Calculated properties

- (100)-oriented orthorhombic Cd2HgTe3 surface (Pmn2_1), 9.2 Å film: optB88-vdW calculated direct band gap 1.221 eV